{"formula": "cubic germanium", "sg": "Fd-3m, No. 227", "case": "Bi substituting for Ge at an undissociated screw dislocation, Burgers vector 1/2⟨110⟩, line along ⟨110⟩, core structure: glide set, reconstructed with a double period, one defect per 16.1 Å of line", "xc": "DFT-r2SCAN", "remark": "this method missed its lab check in Si; the clean core has a lower form, which was corrected for", "segregation energy to the dislocation for charge state +1, sign chosen so that positive means attraction [eV]": 0.38}
{"formula": "hexagonal ruthenium metal", "sg": "P6_3/mmc, No. 194", "case": "Sb_Ru at a basal <a>-type edge dislocation, Burgers vector 1/3⟨11-20⟩, line along ⟨1-100⟩, glide plane (0001), one defect per 9.3 Å of line", "xc": "DFT-PBEsol", "remark": "the same calculation in r2SCAN missed its lab check in other metals", "defect–dislocation binding energy, positive for attraction [eV]": 2.08}
{"formula": "GaAs", "sg": "F-43m", "case": "Ga on As's site at the As core of the Lomer edge dislocation, Burgers vector 1/2⟨110⟩, line along ⟨110⟩, glide plane (001), core structure: 5/7 ring, one defect per 16.0 Å of line", "xc": "DFT-r2SCAN", "remark": "this method missed its lab check in Si; may be much too strong, as the cell's other dislocations add to the shear; the clean dislocation would itself be charged; includes the potential of a charged line, which depends on the cell; the crystal between the cell's cores is strongly sheared", "binding energy of the defect to the dislocation, positive for attraction, Fermi level 47% of the way from VBM to CBM, charge state -2 at the core vs -1 in the bulk [eV]": 1.43}
{"formula": "cubic aluminum arsenide", "sg": "F-43m, No. 216", "case": "interstitial hydrogen at the 90° Shockley partial with an aluminum core, Burgers vector 1/6⟨112⟩, line along ⟨110⟩, glide plane (111), core structure: glide set, with the double-period reconstruction, one defect per 16.1 Å of line", "xc": "DFT-r2SCAN", "remark": "this method missed its lab check in Si; includes the potential of a charged line, which depends on the cell", "binding energy to the dislocation (positive = attractive) for a mid-gap Fermi level, charge state +1 at the core and -1 in the bulk [eV]": 2.12, "segregation energy to the dislocation for charge state +1, sign chosen so that positive means attraction [eV]": 2.31}
{"formula": "SiC", "sg": "P63mc", "case": "interstitial Na at the Si core of the Frank partial of vacancy type, 4H polytype, Burgers vector 1/4[0001], line along ⟨11-20⟩, fault plane (0001), lowest core structure found, one defect per 12.3 Å of line", "xc": "dielectric-dependent r2SCAN hybrid on r2SCAN geometries", "remark": "the same calculation in r2SCAN missed its lab check in Si", "segregation energy to the dislocation for charge state +1, sign chosen so that positive means attraction [eV]": 3.73}
{"formula": "cubic tantalum metal", "sg": "Im-3m, No. 229", "case": "substitutional V on the Ta site at the 1/2⟨111⟩ 71° mixed dislocation, Burgers vector 1/2⟨111⟩, line along ⟨111⟩, glide plane (110), one defect per 8.5 Å of line", "xc": "r2SCAN on PBEsol geometries", "remark": "this method missed its lab check", "defect–dislocation binding energy, positive for attraction [eV]": 0.53}
{"formula": "AlN", "sg": "P63mc", "case": "Na on Al's site at the threading mixed (a+c) dislocation, Burgers vector 1/3⟨11-23⟩, line along [0001], glide plane (1-100), lowest core structure found, one defect per 10.0 Å of line", "xc": "dielectric-dependent r2SCAN hybrid on r2SCAN geometries", "remark": "the same calculation in r2SCAN missed its lab check in Si; may not be converged with the cell's size", "segregation energy to the dislocation for charge state -2, sign chosen so that positive means attraction [eV]": 3.00}
{"formula": "GaSb", "sg": "F-43m", "case": "O on Sb's site at the Ga core of the 30° Shockley partial, Burgers vector 1/6⟨112⟩, line along ⟨110⟩, glide plane (111), core structure: glide set, with its core atoms paired along the line, one defect per 17.3 Å of line", "xc": "DFT-r2SCAN", "remark": "this method missed its lab check in Si; includes the potential of a charged line, which depends on the cell", "dislocation binding energy for a Fermi level 0.09 eV above the valence band maximum, positive if attractive [eV]": 1.03, "dislocation binding energy for a Fermi level 0.36 eV above the valence band maximum, positive if attractive [eV]": 0.65}